auricupride (AuCu3), Sb at the Au position, 1/8 substitution by PBEsol → density of states within about 0.4 eV of the Fermi level 0.293 states/eV per atom
Sb2SnSe5 (P1), neutral vacant Se site (site 1 of 5), cell size N_atoms = 32 by r2SCAN+D3(BJ) → mean outward shift of the defect site's first shell of neighbours -0.007 Å, largest shift of a host atom 0.390 Å
Cs2Sb (Pnma) by HSE06 → calculated widest gap near the Fermi level 0.782 eV, calculated gap between filled and empty levels 0.782 eV
In7Al (Fm-3m) by r2SCAN (remark: doubtful) → density of states within about 0.4 eV of the Fermi level 0.546 states/eV per atom
Ga2Sn2Bi (I4/mmm), neutral Ga interstitial, 25-atom cell, from the pure elements by MACE-MPA-0 (machine-learned potential) → defect formation energy 0.09 eV
TiAl3 (I4/mmm), Au at the Al position (site 5 of 5), 4.17% Au doping by HLE17 → density of states within about 0.4 eV of the Fermi level 0.487 states/eV per atom
ordered FeTe0.25Se0.75S (Cm) by mBEEF → energy of formation -0.32 eV per atom
MgZr3N (Cmcm), neutral vacant Zr site (15-fold site), 30-atom host supercell, chemical potentials taken from the elemental phases by r2SCAN → defect formation energy 3.54 eV
B11 TiAg (P4/nmm), vanadium at the Ti position, 1/16 substitution by r2SCAN+SOC → density of states within about 0.4 eV of the Fermi level 0.602 states/eV per atom
C54 TiSi2 (Fddd), V substituting for Si, 1 in 24 by HISS+SOC → density of states within about 0.4 eV of the Fermi level 0.318 states/eV per atom
ordered Sr0.5Ca0.5AsP2 (P1) by r2SCAN → energy of formation -0.70 eV per atom
Y2CN2O2 (P-3m1), (11-20) surface, 7.4 Å film by HSE12 → calculated band gap 4.46 eV
SnZnSSe, ultrathin sheet by PBEsol (remark: doubtful) → electron affinity 3.91 eV
TaMo2MnRu2 (I4/mmm) by optB86b-vdW → calculated band gap 0.00 eV
Na2LaBiTe4 (P2/m), neutral vacant Na site (site 2 of 2), 32-atom host supercell, chemical potentials taken from the elemental phases by SevenNet-0 (machine-learned potential) → defect formation energy 1.88 eV
La8As5S3 (R-3m) by MACE-MPA-0 (machine-learned potential) → bulk modulus 70 GPa
Cs3IrF6 (010) surface (C2/m), 9.6 Å thick film by HSEsol+SOC → calculated smallest direct gap 2.913 eV
Mg4YPt5 (110) surface (P4/mmm), 9.4 Å thick film by PBEsol → surface energy 1.17 J/m²
Al6P5Sb (C2) by HISS → calculated smallest direct gap 2.122 eV
Ba3VO5 (I4/mcm), Sr at the Ba position (10-fold site), 1/12 substitution by HSE12 → calculated gap between filled and empty levels 3.081 eV, net spin moment of the cell 4 μB, largest spin moment on one atom 0.914 μB
Ta2NbMoSe8 (P-6m2), In substituting for Nb, 1 in 4 by MACE-MPA-0 (machine-learned potential) (remark: doubtful: it includes the strain energy of another functional's geometry) → substitution energy 3.26 eV
In2GaAsSb2 (I-4m2) by mBEEF (remark: doubtful: it includes the strain energy of another functional's geometry) → energy of formation -0.22 eV per atom
enargite-type Cu3PS4, I at the S position (site 2 of 3), 1/16 substitution by HISS → calculated widest gap near the Fermi level 1.154 eV, calculated gap between filled and empty levels 1.154 eV, net spin moment of the cell 1 μB, largest spin moment on one atom 0.236 μB
ordered In0.2Ga0.2Al0.6P (11-20) surface (R3m), 7.8 Å thick film by HSE03 → electron affinity 4.01 eV
Hf2GaC (R3m), Sn at the Ga position, 1/7 substitution by r2SCAN → lattice constant a 3.273 Å, lattice constant c 21.25 Å, mean distance from the doped site to its 13 nearest neighbours 3.201 Å, change in volume per atom 1.022 %
HfZrCSb (P-3m1) by PBEsol → energy of formation -0.86 eV per atom
AuAlS2 (010) surface (P2/c), 3.5 Å thick film by r2SCAN → calculated band gap 2.15 eV
Li3Ag8 (C2/m) by PBEsol → volume 16.0 Å³ per atom
Bi2Si3O9 (P63/m), Ir at the Si position, 1/6 substitution by HSE06 → lattice constant c 9.798 Å, change in volume per atom -0.453 %
Zr4NbNi5Sn5 (R3m), Cd substituting for Sn (site 5 of 5), 1 in 15 by r2SCAN → density of states within about 0.4 eV of the Fermi level 0.244 states/eV per atom
CuAu-ordered CuInS2 (P-4m2), Ta at the In position, 1/8 substitution by PBEsol → substitution energy 0.95 eV
Sr2NiCuP2 (P-6m2) by AM05 → calculated band gap 0.00 eV